Computed values

| Compound | System | Functional | Remark | Quadrupole coupling C_Q of ⁶⁷Zn [MHz] |
|---|---|---|---|---|
| InGaZnO4 with an amorphous structure | Zn atom (bonded to 5 O; 3.15 Å from the defect) at an O vacancy (charge 0; the missing O was bonded to 2 Ga and 1 Zn; nearest metals Ga at 1.6 Å, Zn at 1.6 Å, Ga at 1.7 Å, Zn at 3.1 Å and In at 3.3 Å) | LAK on r2SCAN geometries | such values missed their lab check; a learned potential made the glass | 19.3 |